Within DFT-r2SCAN, diffusion of the pair of substitutional Cl and a vacancy on Si sites along the (101) twin boundary in MnP-type NiSi (remark: not checked against measurements) is found to have a migration barrier along [010] of 2.07 eV, a migration barrier along [-101] of 1.88 eV, a minimum migration barrier over directions, relative to the bulk value of 0.43 eV and a migration barrier in the easiest direction minus the bulk's, plus the segregation energy of -0.50 eV.